DFT results

* tin selenohypodiphosphate [P21/c], Br(Se) defect, crystallographic site 4e, x/a = 0.1, y/b = 0.19, z/c = 0.94: r²SCAN+rVV10 with HSE06 band edges zero phonon line (electron capture at charge 0) 1.06 eV, relaxation energy (electron capture at charge 0) 0.94 eV, mean phonon energy (electron capture at charge 0) 15 meV, lower bound on the Huang Rhys factor (electron capture at charge 0) 64.7, classical barrier to nonradiative capture (electron capture at charge 0) 0.00 eV